First-principles data

1. monoclinic YAl3Te6 [P2/m], (100)-oriented surface: r2SCAN+rVV10 surface formation energy 0.26 J/m²
2. tetragonal CrOF3 [P4_1], (120)-oriented surface: r2SCAN+U+rVV10 surface formation energy 0.35 J/m²
3. tetragonal SrAgCuSiSe4 [I-4], (211)-oriented surface: r2SCAN+rVV10 surface formation energy 0.55 J/m²
4. orthorhombic Mg12TeS11 [Pmmm], (130)-oriented surface: r²SCAN surface formation energy 0.41 J/m²
5. orthorhombic BaSc2Te4 [Cmcm], (131)-oriented surface: r²SCAN surface formation energy 0.38 J/m²
6. triclinic LiCu15InB15S32 [P1], (110)-oriented surface: r²SCAN surface formation energy 0.32 J/m²
7. orthorhombic Zn2PtO4 [Imma], (100)-oriented surface: r²SCAN surface formation energy 1.46 J/m²
8. orthorhombic Al5As3S3 [Pmc2_1], (100)-oriented surface: r2SCAN+rVV10 surface formation energy 0.76 J/m²
9. monoclinic CuMg2AlTe4 [Pc], (110)-oriented surface: r2SCAN+rVV10 surface formation energy 0.43 J/m²
10. monoclinic ordered Sc0.25Al0.75N [Cm], (010)-oriented surface: r²SCAN surface formation energy 1.89 J/m²
11. Y2C3 [I-43d], (310) surface: r²SCAN surface formation energy 1.21 J/m²
12. Y3Zr2PbSn2 [Cmcm], (110) surface: r²SCAN surface formation energy 1.27 J/m²